First-principles data

Ca2Y2HfCO2N2 (I4/mmm) by r2SCAN meta-GGA → E_f -2.22 eV per atom
NiZn10Si9P20 (I-4) by HSE06 hybrid DFT → theoretical energy band gap 0.00 eV
Ba6Mg2CrTaMo2O18 (Immm) by r²SCAN+U → total magnetic moment per atom 0.00 μB/atom
Cu2InBSe4 (I-4), temperature: 300 by r2SCAN meta-GGA → κ_ph ∥ c (300 K, BTE, r2SCAN) 3.30 W/mK
CaY4Sb4Te (I4/mmm), interstitial H by r2SCAN meta-GGA (remark: in a cell of 20 atoms) → single-atom hydrogen binding energy in the host -1.08 eV, relaxation volume of one H interstitial 1.3 Å3
CaY3ZnInSe8 (Pmc21), (111) surface by r²SCAN+rVV10 → surface formation energy 0.63 J m-2
perovskite SrSnO3 (Pnma) by r2SCAN meta-GGA → calculated density 6.37 g/cm3, energy relative to competing phases -39 meV atom⁻¹, E_coh 5.20 eV per atom [expt.: density 6.434 g/cm³ (perovskite, from unit-cell volume)]
Sc3TiAs4 (Cmmm), (100) face by r2SCAN meta-GGA (remark: on the ScTiAs2 side of (100), next to As and Ti) → r2SCAN H2* dissociation barrier 1.49 eV, activation barrier E_a for dissociative adsorption of H2(g) calculated with the r2SCAN functional 1.31 eV, dissociative chemisorption energy of H2 with fragments on neighbouring sites at the r²SCAN level 1.17 eV, r²SCAN transition state energy for dissociative chemisorption of H2 1.31 eV
LaLu(BO3)2 (P-1) by r2SCAN meta-GGA → calculated density 6.00 g/cm3, energy relative to competing phases 33 meV atom⁻¹, E_coh 7.07 eV per atom
Ga3Al4Sb7 (Imm2), (172) face by r2SCAN meta-GGA → surface formation energy 0.62 J m-2
Pd2AuAl (P4/mbm), (201) face by r2SCAN meta-GGA → surface formation energy 1.40 J m-2
TaMoN2 (C2/m) by r2SCAN meta-GGA → bulk elastic modulus 309 GPa